r2SCAN+rVV10 predicts that Ag6TeS2 (space group #12) has a threshold photon energy ħω_ib for interband absorption of 0.42 eV, a fraction of incident sunlight absorbed by an opaque specimen of 66 %, a light transmittance τv of a 10 nm layer of 46 %, a hyperbolic spectral bandwidth Δ(ħω) of 0.00 eV and an average imaginary part of the interband relative permittivity (800–2500 nm) of 2.9.

r2SCAN meta-GGA predicts that Cs2In3 (space group #139) has a threshold photon energy ħω_ib for interband absorption of 0.40 eV, a fraction of incident sunlight absorbed by an opaque specimen of 49 %, a light transmittance τv of a 10 nm layer of 24 %, a hyperbolic spectral bandwidth Δ(ħω) of 0.00 eV and an average imaginary part of the interband relative permittivity (800–2500 nm) of 13.

r2SCAN meta-GGA predicts that PtGeSb (space group #14) has a threshold photon energy ħω_ib for interband absorption of 0.31 eV, a fraction of incident sunlight absorbed by an opaque specimen of 47 %, a light transmittance τv of a 10 nm layer of 15 %, a hyperbolic spectral bandwidth Δ(ħω) of 0.00 eV and an average imaginary part of the interband relative permittivity (800–2500 nm) of 18.

r2SCAN meta-GGA gives FeSiP6 (space group #12) a threshold photon energy ħω_ib for interband absorption of 0.35 eV, a fraction of incident sunlight absorbed by an opaque specimen of 56 %, a light transmittance τv of a 10 nm layer of 27 %, a hyperbolic spectral bandwidth Δ(ħω) of 0.00 eV and an average imaginary part of the interband relative permittivity (800–2500 nm) of 2.5.

r2SCAN meta-GGA gives AgP2 (space group #12) a threshold photon energy ħω_ib for interband absorption of 1.13 eV, a fraction of incident sunlight absorbed by an opaque specimen of 55 %, a light transmittance τv of a 10 nm layer of 22 %, a hyperbolic spectral bandwidth Δ(ħω) of 0.00 eV and an average imaginary part of the interband relative permittivity (800–2500 nm) of 1.8.

r2SCAN meta-GGA gives LiSi (space group #88) a threshold photon energy ħω_ib for interband absorption of 0.64 eV, a fraction of incident sunlight absorbed by an opaque specimen of 51 %, a light transmittance τv of a 10 nm layer of 17 %, a hyperbolic spectral bandwidth Δ(ħω) of 0.00 eV and an average imaginary part of the interband relative permittivity (800–2500 nm) of 7.0.

r2SCAN meta-GGA gives SrAlGeF (space group #129) a threshold photon energy ħω_ib for interband absorption of 0.38 eV, a fraction of incident sunlight absorbed by an opaque specimen of 67 %, a light transmittance τv of a 10 nm layer of 55 %, a hyperbolic spectral bandwidth Δ(ħω) of 0.00 eV and an average imaginary part of the interband relative permittivity (800–2500 nm) of 0.45.

r2SCAN+rVV10 predicts that AcHI (space group #166) has a threshold photon energy ħω_ib for interband absorption of 0.37 eV, a fraction of incident sunlight absorbed by an opaque specimen of 71 %, a light transmittance τv of a 10 nm layer of 51 %, a hyperbolic spectral bandwidth Δ(ħω) of 0.00 eV and an average imaginary part of the interband relative permittivity (800–2500 nm) of 4.2.

r2SCAN meta-GGA predicts that BaSrB12 (space group #225) has a threshold photon energy ħω_ib for interband absorption of 2.00 eV, a fraction of incident sunlight absorbed by an opaque specimen of 72 %, a light transmittance τv of a 10 nm layer of 57 % and an average imaginary part of the interband relative permittivity (800–2500 nm) of 0.02.

r2SCAN+rVV10 predicts that Cs4Hg3Br10 (space group #139) has a threshold photon energy ħω_ib for interband absorption of 1.00 eV, a fraction of incident sunlight absorbed by an opaque specimen of 85 %, a light transmittance τv of a 10 nm layer of 82 %, a hyperbolic spectral bandwidth Δ(ħω) of 0.00 eV and an average imaginary part of the interband relative permittivity (800–2500 nm) of 0.85.

r2SCAN meta-GGA predicts that Ru2Sn3 (space group #54) has a threshold photon energy ħω_ib for interband absorption of 0.83 eV, a fraction of incident sunlight absorbed by an opaque specimen of 50 %, a light transmittance τv of a 10 nm layer of 21 %, a hyperbolic spectral bandwidth Δ(ħω) of 0.00 eV and an average imaginary part of the interband relative permittivity (800–2500 nm) of 12.

r2SCAN+rVV10 predicts that WMoTeSe2S (space group #156) has a threshold photon energy ħω_ib for interband absorption of 1.11 eV, a fraction of incident sunlight absorbed by an opaque specimen of 60 %, a light transmittance τv of a 10 nm layer of 29 %, a hyperbolic spectral bandwidth Δ(ħω) of 0.00 eV and an average imaginary part of the interband relative permittivity (800–2500 nm) of 1.2.